Computed values

Within DFT (r2SCAN), an O atom (bonded to 3 In and 1 Zn; 3.42 Å from the defect) at interstitial H (charge +1; as a hydroxyl; nearest metals Zn at 2.4 Å, In at 2.6 Å, In at 2.7 Å, In at 2.8 Å and Zn at 2.8 Å) in a-InZnO (In:Zn = 5:1) (remark: such values missed their lab check; a learned potential made the glass) is found to have a ¹⁷O quadrupolar coupling constant C_Q of -0.84 MHz and an electric-field-gradient (EFG) asymmetry η of 0.60.

An O atom (bonded to 3 Ga at 1.88 to 1.97 Å) in a-GaZnO (Ga:Zn = 1:1) (defect-free, melt-quenched sample 5) was studied in DFT (r2SCAN) (remark: such values missed their lab check; a learned potential made the glass), where its ¹⁷O quadrupolar coupling constant C_Q equals 5.87 MHz and its electric-field-gradient (EFG) asymmetry η equals 0.22.